First-principles data

Within PBEsol+DMFT, S incorporated on the P sublattice in Ni₅InP in P4/mmm (substitution level 1/4) is found to have a largest lasting moment of a d shell in the paramagnet of 0.054 μB and a largest instantaneous moment of a d shell of 0.986 μB.
Within HSE, the (001) facet of In₂Cu₂Sn in C2/c (t_film = 8.6 Å) (remark: doubtful: it includes the strain energy of another functional's geometry) is found to have a surface energy of 0.88 J/m2.
Bi₄Se₃O₄ in Amm2 was studied in LDA (remark: doubtful: it includes the strain energy of another functional's geometry), where its formation energy equals -1.01 eV/atom.
Zn incorporated on the Al sublattice (8-fold site) in Y₂Pt₄AgAl₃ in P-4m2 (Zn doping level: 6.67%) was studied in r²SCAN, where its lattice constant a equals 4.057 Å, its lattice constant c equals 11.27 Å, its mean distance from the doped site to its 8 nearest neighbours equals 2.803 Å and its change in volume per atom equals -0.061 %.